At the r2SCAN+rVV10 level, rock-salt TmTe in Fm-3m (4f electrons in the valence) shows a local spin moment on Tm of 1.26 μ_B.